{"compound": "amorphous 1:1:4 indium-gallium-zinc oxide", "system": "Zn atom (bonded to 4 O at 1.92 to 2.08 Å), non-defective cell, melt-quench realization 2", "method": "r2SCAN with semicore states", "remark": "such values missed their lab check; a learned potential made the glass", "⁶⁷Zn C_Q [MHz]": 31.2}
{"compound": "a-InGaZnO4", "system": "Zn atom (bonded to 4 O; 2.71 Å from the defect) at interstitial H (charge +1; as a hydroxyl; nearest metals In at 2.6 Å, Ga at 2.7 Å, Zn at 2.7 Å, Zn at 2.8 Å and Ga at 3.0 Å)", "method": "r2SCAN", "remark": "such values missed their lab check; a learned potential made the glass", "⁶⁷Zn C_Q [MHz]": 27.2, "η_Q": 0.56}
{"compound": "amorphous 1:3:6 indium-gallium-zinc oxide", "system": "Zn atom (bonded to 5 O at 2.02 to 2.31 Å), non-defective cell, melt-quench realization 1", "method": "HSE06 on r2SCAN geometries", "remark": "such values missed their lab check; a learned potential made the glass", "⁶⁷Zn C_Q [MHz]": -17.2}
{"compound": "amorphous In-Zn-O with In:Zn = 1:1", "system": "Zn atom (bonded to 4 O at 1.90 to 2.03 Å), non-defective cell, melt-quench realization 2", "method": "r2SCAN with semicore states", "remark": "such values missed their lab check; a learned potential made the glass", "⁶⁷Zn C_Q [MHz]": 14.7}
{"compound": "amorphous In-Zn-O with In:Zn = 1:3", "system": "Zn atom (bonded to 5 O; to 4 O without the defect; 2.45 Å from the defect) at interstitial H (charge -1; as a hydroxyl; nearest metals Zn at 2.3 Å, Zn at 2.4 Å, In at 2.7 Å, Zn at 2.7 Å and Zn at 2.8 Å)", "method": "LAK on r2SCAN geometries", "remark": "such values missed their lab check; a learned potential made the glass; it may ionize in a larger cell; metals trap two of the electrons, and in HSE06 such forms are almost never as stable as charge +1; the sign means little, as η is near 1", "⁶⁷Zn C_Q [MHz]": 15.2}
{"compound": "amorphous Ga-Zn-O with Ga:Zn = 1:5", "system": "Zn atom (bonded to 4 O; 3.76 Å from the defect) at an O vacancy holding one H (charge +1; as H on metal; the missing O was bonded to 4 Zn; nearest metals Zn at 1.8 Å, Zn at 1.9 Å, Zn at 1.9 Å, Zn at 2.7 Å and Ga at 3.8 Å)", "method": "HSE06 on r2SCAN geometries", "remark": "such values missed their lab check; a learned potential made the glass; the sign means little, as η is near 1", "⁶⁷Zn C_Q [MHz]": -25.7}
{"compound": "amorphous Ga-Zn-O with Ga:Zn = 2:1", "system": "Zn atom (bonded to 4 O; 3.25 Å from the defect) at interstitial H (charge +1; as a hydroxyl; nearest metals Ga at 2.4 Å, Ga at 2.5 Å, Zn at 2.8 Å, Zn at 2.9 Å and Zn at 3.3 Å)", "method": "r2SCAN", "remark": "such values missed their lab check; a learned potential made the glass; includes a lasting rearrangement of the glass", "⁶⁷Zn C_Q [MHz]": -9.9, "η_Q": 0.81}
{"compound": "amorphous Ga-Zn-O with Ga:Zn = 1:2", "system": "Zn atom (bonded to 4 O; 3.71 Å from the defect) at interstitial H (charge -1; as a hydroxyl; nearest metals Ga at 2.3 Å, Zn at 2.4 Å, Ga at 2.7 Å, Ga at 2.8 Å and Zn at 2.9 Å)", "method": "LAK on r2SCAN geometries", "remark": "such values missed their lab check; a learned potential made the glass; metals trap two of the electrons, and in HSE06 such forms are almost never as stable as charge +1", "⁶⁷Zn C_Q [MHz]": -16.4}
{"compound": "amorphous In-Ga-Zn oxide (In:Ga:Zn = 1:1:2)", "system": "Zn atom (bonded to 4 O; 3.67 Å from the defect) at an O vacancy (charge +2; the missing O was bonded to 1 In and 3 Zn; nearest metals In at 2.1 Å, Zn at 2.3 Å, Zn at 2.5 Å, Zn at 2.8 Å and Ga at 3.4 Å)", "method": "r2SCAN", "remark": "such values missed their lab check; a learned potential made the glass", "⁶⁷Zn C_Q [MHz]": -27.0, "η_Q": 0.39}
{"compound": "amorphous 2:1:1 indium-gallium-zinc oxide", "system": "Zn atom (bonded to 4 O; 3.36 Å from the defect) at interstitial H (charge -1; as H on metal; nearest metals Zn at 1.6 Å, Zn at 1.7 Å, In at 2.6 Å, Ga at 2.9 Å and Zn at 3.2 Å)", "method": "LAK on r2SCAN geometries", "remark": "such values missed their lab check; a learned potential made the glass; usually not the lowest form at this charge; includes a lasting rearrangement of the glass", "⁶⁷Zn C_Q [MHz]": 16.8}
{"compound": "amorphous 4:2:3 indium-gallium-zinc oxide", "system": "Zn atom (bonded to 4 O; 3.22 Å from the defect) at an O vacancy holding two H (charge 0; as two H on metals; the missing O was bonded to 2 In and 2 Ga; nearest metals Ga at 1.7 Å, Ga at 2.2 Å, In at 2.4 Å, In at 2.4 Å and Zn at 3.6 Å)", "method": "r2SCAN", "remark": "such values missed their lab check; a learned potential made the glass", "⁶⁷Zn C_Q [MHz]": 23.3, "η_Q": 0.69}
{"compound": "amorphous 1:3:2 indium-gallium-zinc oxide", "system": "Zn atom (with a share of the trapped electrons; neighbours O at 1.99, 2.08 and 2.16 Å; nearest metal Ga at 2.52 Å; 1.64 Å from the defect) at an O vacancy (charge 0; the missing O was bonded to 1 In, 1 Ga and 1 Zn; nearest metals Ga at 1.4 Å, Zn at 1.6 Å, In at 2.4 Å, Ga at 3.1 Å and In at 3.4 Å)", "method": "HSE06 on r2SCAN geometries", "remark": "such values missed their lab check; a learned potential made the glass", "⁶⁷Zn C_Q [MHz]": -20.9, "η_Q": 0.54}